Within r²SCAN+rVV10 on rescaled r²SCAN geometries, a S$_{\mathrm{i}}$ center in tetragonal WSi$_2$ (tungsten disilicide) (I4/mmm) (ground-state configuration, S adjacent to 6 Si and 2 W, S$_2$ gas as the S reservoir) (remark: not checked against measurements) is found to have a solution energy without ZPE correction of 6.46 eV and a solution energy including r2SCAN zero-point energy of 6.52 eV.